Crystal	Space group	Case	Functional	Result
orthorhombic HfZrCo2Zn	Imm2	-	WC	density of states N(E) averaged over approximately E_F ± 0.4 eV 0.873 states/eV per atom
monoclinic Mg2CdO3	Cc	neutral V_O (site 1 of 3), 36-atom cell	r2SCAN	average outward breathing displacement of the defect's nearest neighbours -0.110 Å; maximum host-atom displacement Δr_max 0.353 Å
rhombohedral Au2AgZn4 (0001)	R-3m	13.8 Å film	HSE12s	calculated E_gap 0.0 eV
trigonal ZnGeSe	P3m1	-	MACE-MPA-0 (machine-learned potential)	volume per atom 21 Å3/atom